rVV10 gives alpha-MoCl$_{3}$ (under biaxial strain of -1.2% in the (001) plane) a maximum distance from Cl to its first-shell neighbors of 2.535 angstrom and a relative change in the (001) interplanar spacing of 0.772 %. PBE predicts that monoclinic HfO2 (P21/c) (-3% biaxial strain in the (100) plane) has a relative change in the (100) interplanar spacing of 2.142 %. rev-vdW-DF2 predicts that FeTaS4 (P-6m2) (+3% biaxial strain in the (0001) plane) has a unit-cell edge length a of 3.344 angstrom, a unit cell dimension c of 11.46 angstrom, a crystallographic density D$_{x}$ of 5.461 g/cm3, a mean nearest-neighbour distance of 2.398 angstrom, a shortest Ta nearest-neighbour distance of 2.482 angstrom and a maximum distance from Ta to its first-shell neighbors of 2.482 angstrom. PBE+D3(BJ) gives InS (C2/m) a crystallographic density D$_{x}$ of 5.333 g/cm3, a mean nearest-neighbour distance of 2.549 angstrom, a unit-cell edge length a of 11.65 angstrom, a b-axis length of 3.962 angstrom, a unit cell dimension c of 4.245 angstrom and a β (conventional cell) of 111.0 °. In experiments on InS (Pnnm), the density is 5.18 g/cm³.